DFT results

strontium europium iridium germanide (SrEuIr4Ge4) (Cmmm, No. 65) by MACE-MPA-0 (machine-learned potential) (remark: without LO-TO splitting) => maximum zone-center phonon frequency (no LO-TO splitting) 228 cm-1
InAu2Sb (Pm), +1.5% uniaxial strain along [010], other dimensions held by PBEsol (remark: without LO-TO splitting) => maximum zone-center phonon frequency (no LO-TO splitting) 138 cm-1
zinc indium fluoride (ZnInF6) (R-3, No. 148), +1.8% shear strain between [0001] and [1-100] by r2SCAN (remark: without LO-TO splitting) => maximum zone-center phonon frequency (no LO-TO splitting) 549 cm-1
zirconium titanium platinum silicide (ZrTiPt2Si2) (P-4m2, No. 115), -0.8% biaxial strain in the (100) plane by r2SCAN (remark: without LO-TO splitting) => maximum zone-center phonon frequency (no LO-TO splitting) 363 cm-1